cubic MoTiBa2O6 (Fm-3m, No. 225) by vdW-DF2 -> enthalpy of formation -3.2 eV/atom
monoclinic HgCd2MgTe4 (Cm, No. 8) by WC -> calculated bandgap energy 0.8 eV
zinc-blende InSb (F-43m, No. 216) by PBEsol -> enthalpy of formation -0.1 eV/atom [observed: formation enthalpy = -30.5 kJ/mol (298.15 K)]
sulvanite-type TaCu3S4 by WC -> me* 1.24 m_e